Calculated properties

r²SCAN gives vasilite (Pd₁₆S₇) a phonon-limited resistivity at 300 K along the most conductive direction (r2SCAN, with any spin-orbit correction) of 187.29 μΩ cm.
r²SCAN predicts that Zr₂MoIn (P4/mmm) has a phonon-limited resistivity at 300 K along the most conductive direction (r2SCAN, with any spin-orbit correction) of 29.98 μΩ cm.
r²SCAN predicts that Sc3AlC4 (Immm) has a phonon-limited resistivity at 300 K along the most conductive direction (r2SCAN, with any spin-orbit correction) of 20.27 μΩ cm.
r²SCAN predicts that La₃Se₄ (I4̄3d) has a phonon-limited resistivity at 300 K along the most conductive direction (r2SCAN, with any spin-orbit correction) of 355.24 μΩ cm.
r²SCAN gives rock-salt ScS (Fm-3m) a phonon-limited resistivity at 300 K along the most conductive direction (r2SCAN, with any spin-orbit correction) of 31.76 μΩ cm and a ρ_ph(300 K) × density of 114.7 μΩ cm g/cm³.
r²SCAN gives 211 MAX phase V₂AlC a phonon-limited resistivity at 300 K along the most conductive direction (r2SCAN, with any spin-orbit correction) of 13.79 μΩ cm.
r²SCAN gives LaMg₄Cu (P6̄2m) a phonon-limited resistivity at 300 K along the most conductive direction (r2SCAN, with any spin-orbit correction) of 19.08 μΩ cm.
r²SCAN gives ZrNb₂C₃ (Immm) a phonon-limited resistivity at 300 K along the most conductive direction (r2SCAN, with any spin-orbit correction) of 22.19 μΩ cm.
r²SCAN predicts that Y5SeS5 (C2/m) has a phonon-limited resistivity at 300 K along the most conductive direction (r2SCAN, with any spin-orbit correction) of 22.42 μΩ cm and a ρ_ph(300 K) × density of 124.4 μΩ cm g/cm³.
r²SCAN gives AlB2-type YB2 (P6/mmm) a phonon-limited resistivity at 300 K along the most conductive direction (r2SCAN, with any spin-orbit correction) of 14.10 μΩ cm.
r²SCAN predicts that ordered Zr₀.₂₅Ti₀.₇₅N (Pm3̄m) has a phonon-limited resistivity at 300 K along the most conductive direction (r2SCAN, with any spin-orbit correction) of 22.44 μΩ cm and a ρ_ph(300 K) × density of 132.3 μΩ cm g/cm³.
r²SCAN gives YRh3In2 (P-3m1) a phonon-limited resistivity at 300 K along the most conductive direction (r2SCAN, with any spin-orbit correction) of 14.35 μΩ cm.
r²SCAN gives Zr₂CO (R3̄m) a phonon-limited resistivity at 300 K along the most conductive direction (r2SCAN, with any spin-orbit correction) of 12.95 μΩ cm.
r²SCAN gives BaZn₃Al₂ (P6/mmm) (spin-orbit: if heavy) a phonon-limited resistivity at 300 K along the most conductive direction (r2SCAN, with any spin-orbit correction) of 17.46 μΩ cm, a ρ_max/ρ_min over directions (r2SCAN, SOC-corrected where applicable) of 1.46, a ρ_ph(77 K) from Ziman's formula (r2SCAN, with any SOC correction) of 4.11 μΩ cm, a phonon-limited TCR at 300 K (r2SCAN, including any SOC correction) of 0.354 % per K, a Drude momentum relaxation time of electrons at 300 K in r2SCAN, with any spin-orbit coupling correction included of 9.3 fs and a r2SCAN plasma frequency of 4.88 eV.
r²SCAN predicts that Ca4RhIn (F-43m) (spin-orbit: if heavy) has a phonon-limited resistivity at 300 K along the most conductive direction (r2SCAN, with any spin-orbit correction) of 84.87 μΩ cm, a ρ_max/ρ_min over directions (r2SCAN, SOC-corrected where applicable) of 1.00, a ρ_ph(77 K) from Ziman's formula (r2SCAN, with any SOC correction) of 17.93 μΩ cm, a phonon-limited TCR at 300 K (r2SCAN, including any SOC correction) of 0.344 % per K, a Drude momentum relaxation time of electrons at 300 K in r2SCAN, with any spin-orbit coupling correction included of 15.1 fs and a plasma energy ħω_p calculated with r2SCAN, including any SOC shift of 1.95 eV.
r²SCAN gives TiNb₃C₄ (Cmmm) a phonon-limited resistivity at 300 K along the most conductive direction (r2SCAN, with any spin-orbit correction) of 22.47 μΩ cm.
r²SCAN gives ZrNi₂Zn₃ (Imm2) (spin-orbit: if heavy) a phonon-limited resistivity at 300 K along the most conductive direction (r2SCAN, with any spin-orbit correction) of 28.70 μΩ cm, a ρ_max/ρ_min over directions (r2SCAN, SOC-corrected where applicable) of 1.19, a ρ_ph(77 K) from Ziman's formula (r2SCAN, with any SOC correction) of 5.38 μΩ cm, a temperature coefficient of resistivity (TCR) due to electron-phonon scattering at 300 K of 0.357 % per K, a Drude momentum relaxation time of electrons at 300 K in r2SCAN, with any spin-orbit coupling correction included of 25.9 fs and a plasma energy ħω_p calculated with r2SCAN, including any SOC shift of 2.44 eV.
r²SCAN predicts that Ti2AlC MAX phase (P63/mmc) (spin-orbit: if heavy) has a phonon-limited resistivity at 300 K along the most conductive direction (r2SCAN, with any spin-orbit correction) of 8.37 μΩ cm, a ρ_max/ρ_min over directions (r2SCAN, SOC-corrected where applicable) of 3.95, a ρ_ph(77 K) from Ziman's formula (r2SCAN, with any SOC correction) of 0.66 μΩ cm, a temperature coefficient of resistivity (TCR) due to electron-phonon scattering at 300 K of 0.449 % per K, a Drude momentum relaxation time of electrons at 300 K in r2SCAN, with any spin-orbit coupling correction included of 28.1 fs and a plasma energy ħω_p calculated with r2SCAN, including any SOC shift of 3.95 eV.
r²SCAN gives MoRu₈ (I4/mmm) a phonon-limited resistivity at 300 K along the most conductive direction (r2SCAN, with any spin-orbit correction) of 24.65 μΩ cm.
r²SCAN gives YZrN₂ (R3̄m) a phonon-limited resistivity at 300 K along the most conductive direction (r2SCAN, with any spin-orbit correction) of 12.81 μΩ cm.
r²SCAN predicts that ZrNbRh₆ (P6₃/mmc) has a phonon-limited resistivity at 300 K along the most conductive direction (r2SCAN, with any spin-orbit correction) of 14.50 μΩ cm.
r²SCAN predicts that body-centered cubic Mo has a phonon-limited resistivity at 300 K along the most conductive direction (r2SCAN, with any spin-orbit correction) of 5.46 μΩ cm.
r²SCAN gives ScSe (P6₃/mmc) a phonon-limited resistivity at 300 K along the most conductive direction (r2SCAN, with any spin-orbit correction) of 23.27 μΩ cm.
r²SCAN gives SmPdCd (P-62m) a phonon-limited resistivity at 300 K along the most conductive direction (r2SCAN, with any spin-orbit correction) of 34.92 μΩ cm.
r²SCAN predicts that Sr₂MgAl₇ (P4̄m2) has a phonon-limited resistivity at 300 K along the most conductive direction (r2SCAN, with any spin-orbit correction) of 12.04 μΩ cm.
r²SCAN predicts that Ca₃Mg₂Zn₉ (Immm) has a phonon-limited resistivity at 300 K along the most conductive direction (r2SCAN, with any spin-orbit correction) of 17.65 μΩ cm.
r²SCAN gives Cu8Be (I4/mmm) (spin-orbit: if heavy) a phonon-limited resistivity at 300 K along the most conductive direction (r2SCAN, with any spin-orbit correction) of 3.10 μΩ cm, a ρ_max/ρ_min over directions (r2SCAN, SOC-corrected where applicable) of 1.01, a ρ_ph(77 K) from Ziman's formula (r2SCAN, with any SOC correction) of 0.43 μΩ cm, a temperature coefficient of resistivity (TCR) due to electron-phonon scattering at 300 K of 0.382 % per K, a Drude momentum relaxation time of electrons at 300 K in r2SCAN, with any spin-orbit coupling correction included of 24.2 fs and a plasma energy ħω_p calculated with r2SCAN, including any SOC shift of 8.06 eV.
r²SCAN predicts that tetragonal MoGe₂ has a phonon-limited resistivity at 300 K along the most conductive direction (r2SCAN, with any spin-orbit correction) of 19.93 μΩ cm.
r²SCAN gives Zr₄BN₃ (Pm3̄m) a phonon-limited resistivity at 300 K along the most conductive direction (r2SCAN, with any spin-orbit correction) of 23.18 μΩ cm.
r²SCAN predicts that SrCu₄Si (Cmmm) has a phonon-limited resistivity at 300 K along the most conductive direction (r2SCAN, with any spin-orbit correction) of 11.46 μΩ cm.
r²SCAN gives L12 ScGa₃ (Pm3̄m) a phonon-limited resistivity at 300 K along the most conductive direction (r2SCAN, with any spin-orbit correction) of 12.63 μΩ cm.
r²SCAN predicts that Cu3Al (Pmmn) has a phonon-limited resistivity at 300 K along the most conductive direction (r2SCAN, with any spin-orbit correction) of 3.48 μΩ cm.